Calculated properties

Crystal	Space group	System	Theory	Remark	Result	experiment
Ba2PbSn2O7	I4/mmm, #139	external pressure of 10 GPa	DFT (PBEsol)	-	directional harmonic mean hole mass ⟨1/mh*⟩⁻¹ 1.794 mₑ	-
C7H3ClN2O2	P-1, #2	(001) in-plane biaxial strain of +2.25%	r²SCAN+rVV10	-	directional harmonic mean hole mass ⟨1/mh*⟩⁻¹ 3.084 mₑ; strain energy 0.608 meV/atom; average in-plane stress (σxx + σyy)/2 (tensile > 0) 0.309 GPa	-
BaAl2B2O7	Cmcm	-	r²SCAN-L	-	directional harmonic mean hole mass ⟨1/mh*⟩⁻¹ 2.566 mₑ	-
wurtzite GaAs	P63mc	+3% biaxial strain in the (11-20) plane, other dimensions held	r2SCAN meta-GGA	-	directional harmonic mean hole mass ⟨1/mh*⟩⁻¹ 0.068 mₑ; strain energy 20.94 meV/atom; average in-plane stress (σxx + σyy)/2 (tensile > 0) 4.745 GPa	unstrained GaAs (F-43m): hole mass = 0.5 m_e (averaged)
Ba4Sr3MgSn4	Pm, #6	-	MGGAC	-	directional harmonic mean hole mass ⟨1/mh*⟩⁻¹ 1.673 mₑ	-
BeCd6Se5Te2	R3m, #160	-	r2SCAN meta-GGA	-	directional harmonic mean hole mass ⟨1/mh*⟩⁻¹ 0.317 mₑ	-
AuBiO2	P63/mmc, #194	-	DFT (PBEsol)	-	directional harmonic mean hole mass ⟨1/mh*⟩⁻¹ 1.489 mₑ; Voigt–Reuss–Hill shear modulus 13.90 GPa; Young's modulus (Voigt–Reuss–Hill average) 39.96 GPa; single-crystal elastic constant C11 129.1 GPa; single-crystal elastic constant C12 70.72 GPa	-
BeCuGaSe3	Cc, #9	(001) in-plane biaxial strain of -1%	DFT (PBEsol)	doubtful	directional harmonic mean hole mass ⟨1/mh*⟩⁻¹ 0.331 mₑ	-